BaSr2CaSe4 (P2/m, No. 10), neutral antisite calcium on the barium sublattice (CaBa), 32-atom cell, μi = μi(pure element); GAM (remark: doubtful: it includes the strain energy of another functional's geometry); energy of formation -0.03 eV
TiVIn (I4mm, No. 107); rSCAN; density of electronic states g(E) within roughly 0.4 eV on either side of the Fermi level 0.593 states/eV per atom; electron spin polarization in an energy window around EF -33.46 %; largest atomic spin magnetic moment 1.783 μB
Mo4Rh2AlNi (P4/mmm, No. 123); DFT-PBEsol; density of electronic states g(E) within roughly 0.4 eV on either side of the Fermi level 0.767 states/eV per atom; energy relative to the composition-weighted average of Mo2RhAl and Mo2RhNi in their P4/mmm forms -9.840 meV atom⁻¹
Si7C(100) slab (I-42m, No. 121), 10.3 Å thick; DFT-r2SCAN; ⟨dNN⟩ 2.106 angstrom; distance between the top and bottom atomic planes of the slab 8.688 angstrom; minimum nearest-neighbour distance 1.930 angstrom
MoP (P-6m2); DFT-PBEsol; density of electronic states g(E) within roughly 0.4 eV on either side of the Fermi level 0.392 states/eV per atom
YSc2Ni3, (110) slab, thickness t ≈ 9 Å; DFT-HSE06; density of electronic states g(E) within roughly 0.2 eV on either side of the Fermi level 0.468 states/eV per atom
Cs3Ag3As2 (R-3m, No. 166); DFT-PBEsol; E_form -0.34 eV per atom
ordered W0.5Mo0.5Si(110) slab (P4mm, No. 99), 6.7 Å thick; HSEsol; vacuum work function 4.57 eV
YNbO4 (yttrium orthoniobate) (P2/c, No. 13), zirconium-on-niobium substitution (ZrNb), 1 in every 4 substituted; DFT (LDA); total magnetization of the cell 0.945 μB; largest atomic spin magnetic moment 0.118 μB
NaCuZrTe3(100) slab (Pnma, No. 62), 22.1 Å thick; DFT-r2SCAN; surface energy per unit area 0.20 J/m^2
Y8ZnTe4Se3 (R-3m), neutral Te interstitial, 32-atom cell; r2SCAN+SOC; density of electronic states g(E) within roughly 0.4 eV on either side of the Fermi level 0.448 states/eV per atom
Zr2Ga(10-10) slab (P63/mmc, No. 194), 16.7 Å thick; DFT-r2SCAN; ⟨dNN⟩ 2.822 angstrom; distance between the top and bottom atomic planes of the slab 15.44 angstrom; minimum nearest-neighbour distance 2.714 angstrom
Ag2Cu2In (R-3m, No. 166); SG4; density of electronic states g(E) within roughly 0.2 eV on either side of the Fermi level 0.289 states/eV per atom
TiMnS4 (P2/m, No. 10), atomically thin sheet, layer number N = 1; BEEF-vdW; calculated bandgap 0.00 eV
stannite-type CZGeSe, manganese-on-germanium substitution (MnGe), 1 in every 4 substituted; DFT-PBEsol; calculated E_gap (HOMO-LUMO) 0.000 eV
V3SiC (Cmcm); DFT-PBEsol; density of electronic states g(E) within roughly 0.4 eV on either side of the Fermi level 0.623 states/eV per atom
Cs2SnBrCl3I2 (Fmm2, No. 42); SCAN+rVV10; calculated bandgap 1.65 eV
Sc3Pt2Ga3, (10-10) slab, with a thickness of about 12 Å, orientation given in the ordered crystal's own axes; DFT-r2SCAN; density of electronic states g(E) within roughly 0.2 eV on either side of the Fermi level 0.503 states/eV per atom
InAlSe3 (R3m, No. 160); r2SCAN+D3(BJ); average volume per atom 25.3 Å³ per atom
PtN2 (platinum dinitride), (001) slab, roughly 12 Å in thickness, outermost N sites occupied by Sb; DFT-r2SCAN; electron affinity (EA) 3.85 eV
Sr3Pd7In2 (R-3m, No. 166), sodium-on-strontium substitution (NaSr) (20-fold site), 1 in every 12 substituted; rMS-RPBEl; density of electronic states g(E) within roughly 0.4 eV on either side of the Fermi level 0.423 states/eV per atom
ScRhAs (P-62m), (10-10) surface, 11.4 Å film; r2SCAN+SOC (remark: doubtful: it includes the strain energy of another functional's geometry); surface energy per unit area 1.65 J/m^2
Hf2NbVN4(010) slab (Cm, No. 8), 6.2 Å thick; r2SCAN+rVV10; surface energy per unit area 3.00 J/m^2
CdZn2Se2Te(11-20) slab (P3m1, No. 156), 8.4 Å thick; DFT-PBEsol; electron affinity (EA) 3.93 eV
LaPd (Pnma, No. 62), zirconium-on-lanthanum substitution (ZrLa), dopant: Zr, 25%; DFT-HSE06; density of electronic states g(E) within roughly 0.4 eV on either side of the Fermi level 0.619 states/eV per atom
Sb2Se (P-3m1, No. 164), germanium-on-antimony substitution (GeSb) (site 3 of 3), 1 in every 24 substituted; r2SCAN+D3(BJ); energy of substitution 0.43 eV
GeSi7 (P1), neutral Ge interstitial, 32-atom cell, Si-rich; PET-OMat-S (machine-learned potential); energy of formation 3.67 eV
BaIrNiAs2 (I-4m2, No. 119), neutral nickel vacancy (VNi), 25-atom cell, μi = μi(pure element); r2SCAN+rVV10; energy of formation 0.54 eV
BaMg2Ga6 (Immm), (100) surface, 4.3 Å film; DFT-r2SCAN; ⟨dNN⟩ 2.648 angstrom; distance between the top and bottom atomic planes of the slab 3.338 angstrom; minimum nearest-neighbour distance 2.510 angstrom
BaCuBi(11-20) slab (P-6m2, No. 187), 6.9 Å thick; DFT-r2SCAN; surface energy per unit area 0.66 J/m^2
Ta3W2Mo (Cmmm, No. 65); AM05 (remark: doubtful: it includes the strain energy of another functional's geometry); E_form -0.13 eV per atom
MnPd2Ga (P4/mmm, No. 123), neutral gallium vacancy (VGa), 32 atoms/cell; DFT-PBEsol; density of electronic states g(E) within roughly 0.4 eV on either side of the Fermi level 0.435 states/eV per atom; electron spin polarization in an energy window around EF -50.19 %; total magnetization of the cell 35.06 μB; largest atomic spin magnetic moment 3.976 μB